r²SCAN gives a neutral Ge-on-Sn antisite in Hf2SnGeO8 (Pmmm) (48-atom cell, from the pure elements) a formation energy of 0.1 eV.
WC predicts that the neutral Ru vacancy (VRu) in Sr₂RuCoO₆ (C2/m, #12) (40-atom supercell, referenced to the pure elements) (remark: doubtful: it includes the strain energy of another functional's geometry) has a formation energy of 3.8 eV.
r2SCAN+rVV10 predicts that the neutral Mg vacancy (VMg) (site 2 of 2) in Mg₃Au₁₂In (P4/mmm, #123) (32-atom supercell, referenced to the pure elements) has a formation energy of 1.8 eV.
r2SCAN+D3(BJ)-ATM+SOC predicts that the neutral Zn vacancy (VZn) (site 3 of 3) in La₂Zn₄SnGe₃ (P-4m2, #115) (30-atom supercell, referenced to the pure elements) (remark: doubtful: it includes the strain energy of another functional's geometry) has a formation energy of -0.4 eV.
r²SCAN predicts that a neutral In-on-Pd antisite (InPd) in HfPd₂In (P4/mmm, #123) (32-atom supercell, referenced to the pure elements) has a formation energy of 1.5 eV.
SevenNet-0 (machine-learned potential) predicts that a neutral Fe-on-Rh antisite (FeRh) in Fe₇Rh (Im-3m, #229) (32-atom supercell, Rh-rich conditions) has a formation energy of 0.8 eV.
vdW-DF gives the neutral Nb vacancy (VNb) in TaNbO₅ (C2, #5) (28-atom supercell, referenced to the pure elements) (remark: doubtful: it includes the strain energy of another functional's geometry) a formation energy of 12.7 eV.
TM predicts that a neutral Se vacancy (next to 1 Mo and 2 V) in MoVSe4 (Pmma) (24-atom cell, from the pure elements) (remark: doubtful: it includes the strain energy of another functional's geometry) has a formation energy of 2.7 eV.
HSE gives a neutral P-on-Sb antisite (PSb) (site 1 of 3) in Ga₆PAs₂Sb₃ (Cm, #8) (36-atom supercell, referenced to the pure elements) (remark: doubtful: it includes the strain energy of another functional's geometry) a formation energy of -0.4 eV.
GGA-PBEsol predicts that a neutral In-on-Zn antisite (InZn) in CaZnIn (Pnma, #62) (24-atom supercell, referenced to the pure elements) has a formation energy of -0.2 eV.
r2SCAN+SOC gives a neutral Pt vacancy (next to 3 Mo and 9 Pt) in MoPt5 (P-62m) (36-atom cell, Pt-rich) (remark: doubtful: it includes the strain energy of another functional's geometry) a formation energy of 1.3 eV.
WC gives the neutral Ga vacancy (VGa) in Zr₄GaAl (P4/mcc, #124) (24-atom supercell, referenced to the pure elements) (remark: doubtful: it includes the strain energy of another functional's geometry) a formation energy of 2.8 eV.
r2SCAN+rVV10 gives a neutral S-on-Sn antisite (SSn) (site 3 of 3) in TiSn₃S₈ (P3m1, #156) (48-atom supercell, referenced to the pure elements) (remark: doubtful: the cells may differ in a second way, such as a distortion that only some of them made, so their differences needn't come from the stated change) a formation energy of 3.2 eV.
MACE-MPA-0 (machine-learned potential) gives the neutral In vacancy (VIn) (site 2 of 4) in In₄Ga₃P₆As (Imm2, #44) (28-atom supercell, referenced to the pure elements) a formation energy of 3.3 eV.
r²SCAN predicts that the neutral Pt self-interstitial (Ptᵢ) in BaPt₄Pd₈ (C2/m, #12) (26-atom supercell, referenced to the pure elements) has a formation energy of 1.9 eV.
BEEF-vdW predicts that a neutral Ti-on-Zn antisite (TiZn) in TiPtNiZn (I-4m2, #119) (32-atom supercell, referenced to the pure elements) (remark: doubtful: it includes the strain energy of another functional's geometry) has a formation energy of 0.4 eV.